Simulation summary

Calculations on Y2TiRh4P3 (space group P-4m2) with r2SCAN yield a L* of 75, a CIELAB a* (+ red, − green) of -3, a CIE b* of 1 and a metric chroma C*_ab of 3.